Simulation summary

orthorhombic AgCu3In2 (space group Amm2, No. 38)
functional: PW91
D(E) averaged from about 0.2 eV below to about 0.2 eV above E_F: 0.245 states/eV per atom

Sc2CuS3Se (space group P-6m2), +1.5% uniaxial strain along [11-20]
functional: DFT (LDA)
D(E) averaged from about 0.2 eV below to about 0.2 eV above E_F: 0.346 states/eV per atom
DOS spin polarization near E_F: -37.24 %
maximum site-projected spin moment: 0.251 μB
stress along the uniaxial loading direction (positive for tension): 1.403 GPa